Computed values

According to DFT (r2SCAN), TiVCN (R3m) has a density of 5.57 g/cm³, an energy above competing phases of 89 meV/atom, a cohesive energy of 6.63 eV/atom and a states at Fermi level of 0.43 per eV per atom.
At the DFT (r2SCAN) level, Zr12Sn2TcSiO32 (Fmm2) shows a density of 6.12 g/cm³, an energy above competing phases of 66 meV/atom and a cohesive energy of 6.95 eV/atom.
According to DFT (r2SCAN), BaNiSnSe2S2 (P4/nbm) has a density of 4.42 g/cm³, an energy above competing phases of 57 meV/atom and a cohesive energy of 3.99 eV/atom.
At the DFT (r2SCAN) level, Zr8Ru2N5 (P4/mmm) shows a density of 7.80 g/cm³, a cohesive energy of 6.96 eV/atom and a states at Fermi level of 0.226 per eV per atom.
According to r2SCAN+rVV10, Zr2N2Te (Pnma) has a density of 6.90 g/cm³, an energy above competing phases of 259 meV/atom and a cohesive energy of 6.26 eV/atom.
At the r2SCAN+rVV10 level, α-Bi2Ti4O11 shows a density of 6.32 g/cm³, an energy above competing phases of -1 meV/atom and a cohesive energy of 6.11 eV/atom. When it is measured, the density is 6.1 g/cm³ (single crystal, pycnometric).
At the DFT (r2SCAN) level, FeNi3 (Cmmm) shows a density of 8.86 g/cm³, an energy above competing phases of 70 meV/atom, a cohesive energy of 4.72 eV/atom and a states at Fermi level of 0.79 per eV per atom.
At the DFT (r2SCAN) level, BaPbS2 (P2_1/c) shows a density of 5.43 g/cm³, an energy above competing phases of -6 meV/atom and a cohesive energy of 4.25 eV/atom.